DFT results

When In3Al2Sb3As2 [R3m, #160] (at 1.5 GPa) is calculated with GGA-PBEsol (remark: without LO-TO splitting), the maximum zone-center phonon frequency (no LO-TO splitting) is 351 cm^-1.

We ran PET-MAD-S 1.6 (machine-learned potential) on ordered Cs0.5K2.5Bi [P3m1, #156] (remark: without LO-TO splitting) and found that its maximum zone-center phonon frequency (no LO-TO splitting) is 120 cm^-1.

We ran PET-OMAD-S+D3(BJ) (machine-learned potential) on BF2 [P2_1/c, #14] (at 4 GPa) (remark: without LO-TO splitting) and found that its maximum zone-center phonon frequency (no LO-TO splitting) is 1415 cm^-1.

When SOBr2 [P2_1/m, #11] is calculated with r²SCAN+D3(BJ)-ATM (remark: without LO-TO splitting), the maximum zone-center phonon frequency (no LO-TO splitting) is 1228 cm^-1.

We ran PET-MAD-S 1.6 (machine-learned potential) on IrGa2 [P-62m] (remark: without LO-TO splitting) and found that its maximum zone-center phonon frequency (no LO-TO splitting) is 261 cm^-1.

We ran PET-OMAD-S+D3(BJ) (machine-learned potential) on MgCd4S5 [I-4] (remark: without LO-TO splitting) and found that its maximum zone-center phonon frequency (no LO-TO splitting) is 356 cm^-1.

When B19 TiPt (+4.5% uniaxial strain along [001]) is calculated with HSE (remark: without LO-TO splitting), the maximum zone-center phonon frequency (no LO-TO splitting) is 263 cm^-1.

When CsYCdBr6 [P312, #149] is calculated with r²SCAN (remark: without LO-TO splitting), the maximum zone-center phonon frequency (no LO-TO splitting) is 203 cm^-1.

We ran GGA-PBEsol on LiAg3I4 [I-42m, #121] (+3% biaxial strain in the (001) plane, other dimensions held) (remark: without LO-TO splitting) and found that its maximum zone-center phonon frequency (no LO-TO splitting) is 230 cm^-1.

We ran r²SCAN on SrGaAlS4 [P4/nbm, #125] (remark: without LO-TO splitting) and found that its maximum zone-center phonon frequency (no LO-TO splitting) is 488 cm^-1.

When CaPt3P [P4mm, #99] is calculated with HSE (remark: without LO-TO splitting), the maximum zone-center phonon frequency (no LO-TO splitting) is 456 cm^-1.

When Ta7Mo [Cmmm, #65] (-2.4% biaxial strain in the (010) plane, other dimensions held) is calculated with r²SCAN (remark: without LO-TO splitting), the maximum zone-center phonon frequency (no LO-TO splitting) is 218 cm^-1.

We ran GGA-PBEsol on ZrTaNb2N4 [Pmm2, #25] (remark: without LO-TO splitting) and found that its maximum zone-center phonon frequency (no LO-TO splitting) is 664 cm^-1.

When LaTaAs [P4/nmm] is calculated with PET-MAD-S 1.6 (machine-learned potential) (remark: without LO-TO splitting), the maximum zone-center phonon frequency (no LO-TO splitting) is 185 cm^-1.

We ran MACE-MPA-0 (machine-learned potential) on CaMgAu2Al [I-4m2] (remark: without LO-TO splitting) and found that its maximum zone-center phonon frequency (no LO-TO splitting) is 282 cm^-1.

We ran PET-MAD-S 1.6 (machine-learned potential) on Rb2PbCd2Te4 [C2/m, #12] (on the lattice of Rb2PbCd2Se4) (remark: without LO-TO splitting) and found that its maximum zone-center phonon frequency (no LO-TO splitting) is 181 cm^-1.

When HfSe2 [P6_3mc, #186] is calculated with optB88-vdW (remark: without LO-TO splitting), the maximum zone-center phonon frequency (no LO-TO splitting) is 220 cm^-1.

When Au2Ga2P2SbAs [P2, #3] is calculated with r²SCAN (remark: without LO-TO splitting), the maximum zone-center phonon frequency (no LO-TO splitting) is 374 cm^-1.

When ordered BeS0.5Se0.5 [I-42d, #122] (at 12 GPa) is calculated with r²SCAN (remark: without LO-TO splitting), the maximum zone-center phonon frequency (no LO-TO splitting) is 711 cm^-1.

We ran r²SCAN on InGa2BP4 [R3m, #160] (remark: without LO-TO splitting) and found that its maximum zone-center phonon frequency (no LO-TO splitting) is 724 cm^-1.

We ran PET-OMat-S (machine-learned potential) on CaAuSb [P6_3mc, #186] (-2.4% uniaxial strain along [1-100]) (remark: without LO-TO splitting) and found that its maximum zone-center phonon frequency (no LO-TO splitting) is 190 cm^-1.

We ran r²SCAN on ordered In0.5Al0.5P [R3m, #160] (+3% biaxial strain in the (11-20) plane) (remark: without LO-TO splitting) and found that its maximum zone-center phonon frequency (no LO-TO splitting) is 419 cm^-1.

When Al2Ga2SbAs3 [Pmm2, #25] (+1.5% biaxial strain in the (001) plane) is calculated with r²SCAN (remark: without LO-TO splitting), the maximum zone-center phonon frequency (no LO-TO splitting) is 367 cm^-1.

We ran GGA-PBEsol on NaHf2N3 [P-3m1, #164] (remark: without LO-TO splitting) and found that its maximum zone-center phonon frequency (no LO-TO splitting) is 640 cm^-1.